Calculated properties

- tetragonal Na4MgTe2Cl2(100) surface (I4/mmm), 8.8 Å film: HSEsol calculated smallest direct gap 2.300 eV
- trigonal Al2PAs (P3m1): PBEsol formation energy -0.5 eV/atom
- Sn2PbGe3Se6, 2D sheet: PBE (remark: doubtful) electron affinity 4.0 eV
- monoclinic TiW2MoSe4Te3S (Pm): PBE+D3(BJ) density 8.034 g/cm³, mean distance to the nearest neighbour 2.546 Å, lattice constant a 5.861 Å, lattice constant b 3.325 Å, lattice constant c 13.17 Å, β of the conventional cell 90.13 °
- NaBiSn2O6 (R3), neutral Li interstitial, 30-atom cell: PBEsol largest shift of a host atom 1.039 Å
- cubic TiMo (Pm-3m): LAK density of states within about 0.4 eV of the Fermi level 1.426 states/eV per atom
- CaMg2Sb2, (0001) slab, about 8 Å thick, with Zn for the outermost Mg: PBE ionization potential 5.1 eV
- tetragonal Na4IrO4(001) surface (I4/m), 9.4 Å film: PW91 (remark: doubtful: it includes the strain energy of another functional's geometry) surface energy 0.4 J/m2
- trigonal ScGe2SbS5 (P3m1): rVV10 lattice constant a 3.863 Å, lattice constant c 15.47 Å, density 3.924 g/cm³, mean distance to the nearest neighbour 2.657 Å, mean spacing of the layers 15.47 Å
- W2S3Se (P-6m2), Sb substituting for S (site 3 of 3), 1 in 18: r2SCAN+rVV10 (remark: doubtful: the moment doesn't fit the electron count, so bands are partly filled on this k-mesh) net spin moment of the cell 0.616 μB, largest spin moment on one atom 0.091 μB
- Pb3Sn2SeTe4 (I4mm): PBEsol (remark: doubtful: the gap is so narrow that the bands may be crossed or inverted) calculated band gap 0.1 eV
- rhombohedral Au2InSnBi2 (R3m): PBEsol density of states within about 0.4 eV of the Fermi level 0.421 states/eV per atom
- orthorhombic B3NP2(100) surface (Imm2), 6.0 Å film: PBEsol electron affinity 4.7 eV
- γ-Si3N4, Vac(N)⁰, 28-atom cell, Si-rich: PET-OMat-S (machine-learned potential) formation energy 2.3 eV
- alpha-W(111) surface, 10.9 Å film: PBE work function 4.2 eV [measured: work function 4.39 eV (single crystal, (111) face, Nichols data set)]
- fluorite CaF2, H(i)⁰, 24-atom cell: PBEsol net spin moment of the cell 1 μB, largest spin moment on one atom 0.699 μB